Crystal; Case; Method; Remark; Result
amorphous 1:1:2 indium-gallium-zinc oxide; "Zn atom (bonded to 5 O; 3.59 Å from the defect) at an O vacancy (charge +2; the missing O was bonded to 2 Ga and 1 Zn; nearest metals Ga at 2.1 Å, Zn at 2.4 Å, Zn at 3.1 Å, Ga at 3.2 Å and Zn at 3.5 Å)"; HSE06 on r2SCAN geometries; "such values missed their lab check; a learned potential made the glass; the sign means little, as η is near 1"; quadrupole coupling C_Q of ⁶⁷Zn -18.9 MHz
α-cristobalite SiO2(101) with 4.9 single silanols per nm²; etch step (*O)3Si(OCH3) + HF(g) + H2O(g) → (*O)2SiF(OCH3) + *OH + H2O(g) (HF breaking the Si-O back bond, with H2O as the proton's relay), 1.63 nm² cell; r2SCAN+rVV10; "not checked against measurements; the product is barely a minimum"; reaction energy (from the separated reactants to the adsorbed products, before desorption) -0.37 eV
single-atom F adsorbate on the Si termination of tetragonal WSi2(112); -; optB88-vdW//rev-vdW-DF2; the same calculation in rev-vdW-DF2 missed its lab check on binding energies; "harmonic free energy of adsorption at 10 Pa (200 °C) -4.61 eV; harmonic free energy of adsorption at 10 Pa (300 °C) -4.41 eV; harmonic free energy of adsorption at 10 Pa (400 °C) -4.20 eV"
interstitial H near the interface of amorphous Al2O3 on amorphous In3GaZn2O8; 5.8 Å into the amorphous Al2O3 from interface 1, bonded to 1 O at charge +1, bonded to 2 Al at charge -1; TASK; "one site in one model; its depth differs with its charge; the same calculation in HSE06 missed its lab check"; effective correlation energy U (charge 0) -3.31 eV
the gas-phase dissociative electron attachment e⁻ + RuF2Cl → RuFCl⁻ + F; -; CCSD(T)//ωB97X-D3(BJ); not checked against measurements; thermochemical threshold energy at 0 K 1.00 eV
pristine (0001) facet of β-phase Si3N4; O atom (bonded to 2 Si of the surface) of adsorbed atomic O, coverage 0.67 per nm²; PBEsol ΔSCF on r2SCAN+rVV10 geometries; "its lab check passed, but had no case like this; the surface is metastable, as it has a lower form; a bond of the surface opens"; core-level O 1s binding energy (from the vacuum level of the adsorbate-free surface, calibrated to one measured line) 537.30 eV
Mo(110) clean surface; "reaction NMe2* + H* → HNMe2 (ligand's removal by adsorbed hydrogen; following HNMe2 → NMe2* + H*), 1.12 nm² cell"; rev-vdW-DF2//r2SCAN+rVV10; not checked against measurements; reaction energy (to the separated products) 2.10 eV
free pair of neutral fluorine and magnesium atoms; lowest electronic state found, classical scattering by the repulsive part of the potential, by centre-of-mass energy; scalar-relativistic Hartree-Fock; not checked against measurements; "momentum-transfer cross section (at 100 eV) 2.14 Å²; momentum-transfer cross section (at 300 eV) 1.02 Å²; momentum-transfer cross section (at 1000 eV) 0.432 Å²; momentum-transfer cross section (at 3000 eV) 0.170 Å²"